Simulation summary

| Crystal | Space group | System | Functional | Remark | E_surf [J/m2] | experiment |
|---|---|---|---|---|---|---|
| PdNiSi2 | Pmn21 | (100) surface, 5.1 Å film | PET-OMat-S (machine-learned potential) | - | 1.29 | - |
| rutile TiO2 | - | (110) facet, 9.7-Å-thick slab | PBE+U | doubtful: it includes the strain energy of another functional's geometry | 0.92 | TiO2 (rutile, P42/mnm): mean surface energy = 2.2 J/m² (anhydrous surface) |